DFT results

formula & symmetry & case & theory & mean atomic volume [A^3/atom] \\
\hline
YSeI & Pmmn, orthorhombic & -1% isotropic strain within the (001) plane & HSE06+D3 & 36.1 \\
Ti2NbAl2 & Amm2, orthorhombic & - & PET-OMAD-S (machine-learned potential) & 16.2 \\
KTlPb2Cl6 & R3, rhombohedral & +2% isotropic strain within the (10-10) plane & LDA & 30.3 \\
Ga2S2Te & Cc, monoclinic & - & PET-OMat-S (machine-learned potential) & 27.1 \\